DFT results

| Compound | Space group | Method | Modulus of rigidity (G) [GPa] | Young's modulus [GPa] |
|---|---|---|---|---|
| corundum-type O3Tl2 | - | DFT-r2SCAN | 36 | 100 |
| C3Lu2N6 | R-3c | DFT-r2SCAN | 27 | 72 |